r²SCAN run on O₂ as a molecular interstitial in an amorphous InGaZnO₄ matrix, charge -1, as a superoxide ion, with O bonded to Ga at 2.01 Å, Zn at 2.42 Å, and O bonded to Zn at 2.26 Å, In at 2.36 Å (remark: a learned potential made the glass) finished: O–O bond distance = 1.321 angstrom, highest harmonic vibrational frequency of the defect atoms (host fixed) = 1175 cm⁻¹, average Bader effective charge of the O in question = -0.41 e